Simulation summary

r2SCAN+rVV10 gives the ligand transfer F* + Al(CH3)3 → CH3* + AlF(CH3)2, which hands CH3 to a top Si atom (originally bonded to 3 O and 1 F) on crystalline SiO2 in the α-cristobalite form, (101) face, with 4.9 F atoms/nm² (1.63 nm² cell) a Bader charge of the reacting Si atom at the transition state of 3.32 e, a Bader charge of the reacting F atom at the transition state of -0.93 e, a Bader charge of the reacting Al atom at the transition state of 2.42 e and a Bader charge of the reacting C atom at the transition state of -0.79 e.